Simulation summary

compound  method  remark  result
Fm-3m Pb(110) on R3m GeTe(11-20)  r²SCAN+rVV10  this method failed a lab check: work of separation  work of separation 0.622 J/m²
K2S(111) [Fm-3m] covered by Fe2O3(0001) [R-3c]  r²SCAN+rVV10  -  work of separation 1.64 J/m²; shortest distance across 2.37 Å; interface dipole 3.79 eV